{"formula": "thermal ALD of NbSi2 on Si-terminated NbSi2(10-12) from NbBr5, then SiH4", "case": "doses: 10 Pa for 2 s then 100 Pa for 10 s, with 5 s purges", "xc": "a mean-field microkinetic model on RPBE//rev-vdW-DF2 (worse than guessing on published processes)", "remark": "this model missed its lab check; some by-products' volatility is assumed; saturation is unsure, as dense layers rebuild the surface; no growth of NbSi2; that may be false, as this functional puts deposition too far uphill; the amount may depend on the film's assumed reach", "net Nb growth per cycle (100 °C) [atoms/nm²]": -0.13, "net Si growth per cycle (100 °C) [atoms/nm²]": -0.27}
{"formula": "TiAl3", "sg": "I4/mmm", "case": "O trapped at a vacancy of Al, the lowest of the inequivalent Al sites, O next to 2 Al and 2 Ti", "xc": "PBEsol on rescaled r²SCAN geometries", "remark": "not checked against measurements", "binding energy of interstitial O to the vacancy (positive if they attract, without zero-point energy) [eV]": 1.31, "binding energy of interstitial O to the vacancy (positive if they attract, with zero-point energy from r2SCAN) [eV]": 1.30}
{"formula": "the reaction RuOF4(g) + 4/3 BH3(g) → Ru(s) + 4/3 BF3(g) + H2(g) + H2O(g)", "xc": "CCSD(T) with measured sublimation enthalpies", "reaction enthalpy at 298 K [eV]": -12.12}
{"formula": "dissociation of adsorbed AlI₄ into AlI₃* and I* on Al-terminated θ-CuAl₂(001)", "xc": "RPBE//rev-vdW-DF2", "remark": "an adsorbate has partly split", "activation barrier from the adsorbed reactant [eV]": 0.08}
{"formula": "Al–ligand bond scission on Al-terminated Al₃Ta(110) (Al(CH₃CH(CH₂)CH₃)Cl₂* → AlCl₂* + CH₃CH(CH₂)CH₃*)", "xc": "optB88-vdW//rev-vdW-DF2", "remark": "this method puts whole depositions too far uphill", "reaction energy (each species adsorbed separately) [eV]": 0.64}
{"formula": "an isolated pair of neutral Ti and Cr atoms", "case": "lowest electronic state found", "xc": "scalar-relativistic r²SCAN", "energy of the next electron configuration found above the lowest (0.2 Å apart) [eV]": 0.11, "energy of the next electron configuration found above the lowest (0.25 Å apart) [eV]": 0.39, "energy of the next electron configuration found above the lowest (0.4 Å apart) [eV]": 0.59, "energy of the next electron configuration found above the lowest (0.45 Å apart) [eV]": 0.07, "energy of the next electron configuration found above the lowest (0.5 Å apart) [eV]": 0.47, "energy of the next electron configuration found above the lowest (0.7 Å apart) [eV]": 0.04}
{"formula": "Al–Co pair (neutral atoms, isolated)", "case": "most stable electronic state found, E = 0 for the dissociated atoms", "xc": "scalar-relativistic ωB97M-V", "remark": "not checked against measurements", "interaction energy (1.6 Å apart) [eV]": 2.668, "interaction energy (1.8 Å apart) [eV]": 0.352, "interaction energy (2 Å apart) [eV]": -0.835}
{"formula": "wurtzite ZnO with 8.33% Li and 8.33% Ga on the cation sublattice", "case": "relaxed lattice parameters and positions (zero stress), one Zn₄₀Li₄Ga₄O₄₈ SQS, no configurational averaging", "xc": "DFT (PBEsol)", "remark": "not checked against measurements", "static permittivity perpendicular to c (at fixed strain)": 9.95, "static permittivity along c (at fixed strain)": 10.95}
{"formula": "corundum-type gallium oxide", "case": "point defect Crᵢ, chemical potentials referenced to the elemental phases", "xc": "rev-vdW-DF2 with HSE06 band edges", "remark": "a lower state may be missing; an unsure finite-size correction; not checked against measurements", "formation energy with Fermi level in mid gap [eV]": -0.52, "most stable charge with Fermi level in mid gap [e]": 3}
{"formula": "solution reaction HF + Si(OH)₃(OIn(OH)₂(H₂O)) → Si(OH)₄ + InF(OH)₂(H₂O) (solvent: water)", "case": "purely implicit solvation in pure water, undissociated molecules at 1 M", "xc": "LC-ωPBE-D3(BJ)/SMD//B3LYP-D4", "remark": "checked against only a few measurements; the continuum hydrates HF too weakly", "Gibbs energy of reaction at 25 °C [kJ/mol]": -30.6}
{"formula": "the gas-phase dissociative electron attachment e⁻ + OsOCl → OsCl + O⁻", "xc": "r²SCAN-D4//ωB97X-D3(BJ)", "remark": "not checked against measurements", "thermochemical threshold energy at 0 K [eV]": 4.81}
{"formula": "non-crystalline In–Ga–Zn oxide with [In]:[Ga]:[Zn] = 5:1:6", "case": "O atom (bonded to 2 In and 2 Zn; 3.17 Å from the defect) at an O vacancy holding one H (charge +1; as H on metal; the missing O was bonded to 2 In and 2 Zn; nearest metals Zn at 2.2 Å, In at 2.2 Å, Zn at 2.6 Å, Zn at 2.6 Å and In at 2.7 Å)", "xc": "LAK on r²SCAN geometries", "remark": "such values missed their lab check; a learned potential made the glass", "quadrupole coupling C_Q of ¹⁷O [MHz]": 3.03}